Simulation summary

r2SCAN gives trigonal In3Ga3N4Sb2 (#156) a mean atomic volume of 18.7 Å³ per atom.
r2SCAN gives NaAl2S3I (Cm) a mean atomic volume of 26.6 Å³ per atom.
r2SCAN+rVV10 predicts that NiPTe (P3m1) has a mean atomic volume of 18.1 Å³ per atom.
HSE06 gives monoclinic NiSiP2 (#5) a mean atomic volume of 16.5 Å³ per atom.